Calculated properties

Compound; Symmetry; Functional; Result
MnV5I12 (manganese vanadium iodide); C2/m, monoclinic; r²SCAN+U+rVV10; magnetic polarization J 0.39 T
intermetallic YHfRh2; P4/mmm, tetragonal; r²SCAN; "volume-normalized absorption cross section of a small nanosphere in water (400–700 nm) 19 μm²/μm³; volume-normalized absorption cross section of a small nanosphere in water (700–1350 nm) 8.0 μm²/μm³"
intermetallic LaYbZn2; Fm-3m, cubic; r²SCAN; "interband ε_2 at 3 eV 6.5; interband ε_2 at 5 eV 6.0"
intermetallic Ba2Mg3ZnSn4; P-4m2, tetragonal; r²SCAN; "mean Bader charge on barium atoms 1.23 e; mean Bader charge on magnesium atoms 1.44 e; mean Bader charge on zinc atoms -0.04 e; mean Bader charge on tin atoms -1.69 e"
FeSnCl4 (iron tin chloride); P21/c, monoclinic; r²SCAN+U+rVV10; calculated electronic band gap 2.84 eV
Y2NiPtO6 (yttrium nickel platinum oxide); P21/c, monoclinic; r²SCAN+U; net magnetic moment μ 0.20 μB/atom
Ba2Zn4GeSi3; P-4m2; r²SCAN; "lightness (L*) 76; color coordinate a* -1; colour coordinate b* -5; CIELAB chroma C* 5"
Y2ZnS (yttrium zinc sulfide); Cmcm, orthorhombic; r²SCAN; "shortest Zn–Zn bond length 2.64 Å; nearest-neighbour bond length d(Y–S) 2.72 Å"
ScZrTa2C4 (scandium zirconium tantalum carbide); I4/mmm, tetragonal; r²SCAN; resistivity–mean free path product along the worst axis 15.7 ×10⁻¹⁶ Ω m²
BaSiSe3; P21/c; r²SCAN+rVV10; "m*_h,b 1.7 m₀; hole effective mass m_h* at 16° from the (001) normal 1.9 m₀; hole effective mass at 16° from the a axis 4.0 m₀"
intermetallic Sc6Rh5Al; Immm, orthorhombic; r²SCAN; "Sc 3d partial density of states at the Fermi level per eV per Sc atom 0.27; Rh 4d partial density of states at the Fermi level per eV per Rh atom 0.32; Al 3p partial density of states at the Fermi level per eV per Al atom 0.39"
CoGaTeO6; P42nm, tetragonal; r²SCAN+U shifted to the HSE06 gap; "photon energy at which the direct absorption coefficient reaches 1 μm⁻¹ 4.08 eV; calculated onset–gap separation (E_onset − E_gap) 0.80 eV; photon energy at which the direct absorption coefficient reaches 10 μm⁻¹ 4.41 eV; optical absorption coefficient for vertical transitions at a wavelength of 589 nm 0.00 per μm; photovoltaic efficiency limit of a 0.5 μm film from direct optical transitions 0.2 %"
Cu3Au3Ga2; R32; r²SCAN; bandgap calculated with spin–orbit coupling (SOC) 0.00 eV
intermetallic Y6Cu5; Immm, orthorhombic; r²SCAN; "R(450 nm) 38 %; R(550 nm) 44 %; R(633 nm) 53 %; R(650 nm) 55 %"
YInTe2 (yttrium indium telluride); Pmmn, orthorhombic; HSE; "calculated min. direct gap 0.84 eV; bandgap calculated with spin–orbit coupling (SOC) 0.27 eV; calculated direct band gap with SOC 0.78 eV"
intermetallic RhPdZn2; P4/mmm, tetragonal; r²SCAN; "volume-normalized absorption cross section of a small nanosphere in water (400–700 nm) 18 μm²/μm³; volume-normalized absorption cross section of a small nanosphere in water (700–1350 nm) 6.0 μm²/μm³"
intermetallic SrSn; Cmcm, orthorhombic; r²SCAN; "shortest Sn–Sn bond length 2.96 Å; nearest-neighbour bond length d(Sr–Sn) 3.46 Å"
Na6PdCl8 (sodium palladium chloride); Fm-3m, cubic; r²SCAN; "electric field gradient V_zz at Na 0.26 ×10²¹ V/m²; asymmetry parameter of the electric field gradient at Na 0.53; Na NQCC (absolute value) 0.649 MHz; max. NQR freq. (Na) 0.340 MHz; electric field gradient V_zz at Pd 0.00 ×10²¹ V/m²"
Y2PtGe2 (yttrium platinum germanide); C2/m, monoclinic; r²SCAN; "mean Bader charge on yttrium atoms 1.67 e; mean Bader charge on platinum atoms -1.58 e; mean Bader charge on germanium atoms -0.88 e"
Dy3S2Cl5; Pnma, orthorhombic; r²SCAN; "effective mass of holes in the a direction 0.45 m₀; hole effective mass along [001] 3.5 m₀"
EuBi3O4Cl4; Pmm2; r²SCAN+rVV10; magnetic polarization J 0.32 T
TlPb2Ta3O10; P4/mmm; HSE; "calculated min. direct gap 4.11 eV; bandgap calculated with spin–orbit coupling (SOC) 3.06 eV; calculated direct band gap with SOC 3.97 eV"
MgCrPt6; P4/mmm; r²SCAN; magnitude of the spin contribution to the chromium magnetic moment in the presence of SOC 3.06 Bohr magnetons
intermetallic VNiIr6; Fmmm, orthorhombic; r²SCAN; "shortest Ir–Ir bond length 2.62 Å; nearest-neighbour bond length d(Ni–Ir) 2.66 Å; nearest-neighbour bond length d(V–Ir) 2.66 Å"